r2SCAN+rVV10 predicts that Sn2Cl3F [C2/m] has an effective mass of holes at an angle of 2° to [10−1] of 2.0 mₑ, a hole effective mass along the b axis of 4.0 mₑ and an effective mass of holes at an angle of 22° to [101] of 4.8 mₑ.
r2SCAN+rVV10 gives CsHBrF [Pm] a main component V_zz of the EFG tensor at Cs of -1.92 ×10²¹ V/m², a Cs quadrupolar asymmetry parameter η_Q of 0.70, an abs(C_Q) for Cs of 0.159 MHz, a highest zero-field quadrupole resonance frequency of the Cs nuclei of 0.032 MHz, a main component V_zz of the EFG tensor at H of 2.62 ×10²¹ V/m² and a H quadrupolar asymmetry parameter η_Q of 0.01.
r2SCAN predicts that BaAg2F6 [C2/c] has a maximum sphere-projected spin moment of 0.53 μB and a stabilization energy of the best altermagnetic state over the best competing magnetic state of -11 meV per magnetic atom.
r2SCAN+U predicts that NaFeCmWO6 [P21] has a cell volume per atom of 12 Å³ per atom.
r2SCAN gives Sc6MgIr5 [Immm] a per-atom electron population of the occupied Sc(3d) states of 1.9, a normalized first moment of the occupied Sc 3d projected density of states about E_F of -2.56 eV, a per-atom electron population of the occupied Ir(5d) states of 8.1 and a normalized first moment of the occupied Ir 5d projected density of states about E_F of -2.91 eV.
r2SCAN predicts that LaIr2Zn2 [P4/mmm] has a 450 nm reflectance of 50 %, a 550 nm reflectance of 61 %, a 633 nm reflectance of 64 % and a 650 nm reflectance of 64 %.
r2SCAN gives Gd2Rh2Cd [Immm] a mean imaginary dielectric constant ε₂ due to interband transitions at wavelengths of 800 to 2500 nm of 30.
HSE06 predicts that PdInF6 [P-1] has a calculated bandgap energy of 2.6 eV.
r2SCAN gives Rb2GdF6 [P-62m] a ρλ along the worst axis of 204 ×10⁻¹⁶ Ω m² and a degree of transport spin polarisation of -100 %.
r2SCAN gives Sc2ZrPt9 [P4/mmm] a Bader partial charge averaged over Sc sites of 1.72 e, a Bader partial charge averaged over Zr sites of 1.95 e and a Bader partial charge averaged over Pt sites of -0.60 e.
r2SCAN gives Sr2CeTcO6 [P21/c] a Bader partial charge averaged over Sr sites of 1.62 e, a Bader partial charge averaged over Ce sites of 2.28 e, a Bader partial charge averaged over Tc sites of 2.13 e and a Bader partial charge averaged over O sites of -1.27 e.
r2SCAN gives La2TiPt4Si3 [P-4m2] a closest Pt–Si contact distance of 2.42 Å, a closest Ti–Pt contact distance of 2.54 Å and a closest La–Pt contact distance of 3.28 Å.
HSE06 predicts that Co5(HPO4)2(PO4)2·4H2O [C2/c] has a largest magnitude of the magnetisation integrated over one Co-centred atomic sphere of 2.65 μB.
r2SCAN+rVV10 gives BaEuZnTe3 [Cmcm] a Drude plasma energy ħΩ_p of 0.36 eV, a Fermi velocity v_F (rms) of 1.70 ×10⁵ m/s, a smallest intraband plasma frequency of 0.26 eV, a largest intraband plasma frequency of 0.49 eV, a ρλ product along the best axis of 585 ×10⁻¹⁶ Ω m² and a degree of transport spin polarisation of 87 %.
r2SCAN predicts that Mg3Au2Zn [P4/mmm] has a L* value of 95, a CIELAB a* of 0.00, a yellowness (b*) of 1 and a CIELAB chroma C* of 1.
r2SCAN+rVV10 gives Sr8AsP3Cl4 [R-3m] a basal-plane hole effective mass of 2.4 mₑ and a c-axis hole effective mass of 5.8 mₑ.